Calculations on greenockite (cadmium monosulfide) (+2.4% biaxial strain parallel to (11-20)) with PBEsol yield a hole effective mass m_h* harmonically averaged over directions of 0.304 m0, a strain energy of 6.894 meV per atom and an average in-plane stress (tensile positive) of 2.025 GPa. Experimentally, unstrained CdS (P63mc) has a hole mass of 0.8 m_e (density-of-states).
Calculations on NbBiSr2O6 (I4/m, No. 87) with PBEsol yield a hole effective mass m_h* harmonically averaged over directions of 0.425 m0.
Calculations on buetschliite (CaK2C2O6) ((0001) in-plane biaxial strain of -1.5%, no out-of-plane cell relaxation) with SCAN (remark: doubtful) yield a hole effective mass m_h* harmonically averaged over directions of 2.152 m0.
Calculations on Li2NbBiO6 (R3) (+2% uniaxial strain along [0001], other dimensions held) with LAK yield a hole effective mass m_h* harmonically averaged over directions of 1.897 m0.
With PBEsol, we obtain for Ga3Sc2YN6 (P3m1, No. 156) (at a pressure of 6 GPa) a hole effective mass m_h* harmonically averaged over directions of 0.637 m0.
Calculations on Al3GaSb2As2 (Cmm2) (+2.4% biaxial strain in the (001) plane) with LDA yield a hole effective mass m_h* harmonically averaged over directions of 0.122 m0, a strain energy of 8.739 meV per atom and an average in-plane stress (tensile positive) of 2.248 GPa.
With SCAN, we obtain for TiSiO4 (Cmmm) a hole effective mass m_h* harmonically averaged over directions of 1.712 m0.
Calculations on Zr2SrBaO6 (Fm-3m, No. 225) (at a pressure of 8 GPa) with PBEsol (remark: doubtful) yield a hole effective mass m_h* harmonically averaged over directions of 1.185 m0.